First-principles data

Au₅Pd₅La₂ in P3̄m1 by PBE -> lattice parameter a 5.509 Å, lattice parameter c 9.215 Å